DFT results

GeSi6 (Cm), carbon replacing germanium (site 2 of 2), 1 in 6 | SCAN (remark: doubtful: it includes the strain energy of another functional's geometry) | ΔE_sub 1.0 eV
scandium indium nitride (Sc3In2N5) (C2/m), lead replacing indium, 1 in 6 | WC (remark: doubtful: it includes the strain energy of another functional's geometry) | ΔE_sub 2.4 eV
L12 AgAu3 (Pm-3m), Pd substituting for Ag, 1 in 8 | PW91 (remark: doubtful: it includes the strain energy of another functional's geometry) | ΔE_sub -0.1 eV
TiTaAl2 (Cmmm), Zr substituting for Ta, 1 in 9 | GGA-PBEsol | ΔE_sub -0.2 eV
tungsten molybdenum sulfide (WMo3S8) (P-6m2), arsenic replacing sulfur (site 4 of 4), 1 in 24 | GGA-PBE (remark: doubtful: it includes the strain energy of another functional's geometry) | ΔE_sub 2.1 eV
Ti2VCN2 (P-3m1), bismuth replacing vanadium, 1 in 4 | GGA-PBE (remark: doubtful) | ΔE_sub 7.4 eV
PdBi (P63/mmc), Cd substituting for Bi, 1 in 16 | GGA-PBE | ΔE_sub 0.2 eV
demicheleite-(I) (bismuth sulfoiodide) (Pnma), hafnium replacing bismuth, 1 in 8 | r2SCAN+rVV10 (remark: doubtful: it includes the strain energy of another functional's geometry) | ΔE_sub -1.5 eV